First-principles data

According to LDA, ⅔ CN + ⅓ P on the C face of 3C-SiC(111) at +2.5% strain (remark: counted from the hydrogen-terminated face) has a surface stress change Δτ of -5.25 N/m.
At the DFT-PBEsol level, H on strained Si(111) (ε = +1%) (remark: counted from the hydrogen-terminated face) shows a surface stress change Δτ of 0.000 N/m.
According to LDA, ⅔ I + ⅓ CN on Si(111) at −2% strain (remark: counted from the hydrogen-terminated face) has a surface stress change Δτ of -0.936 N/m.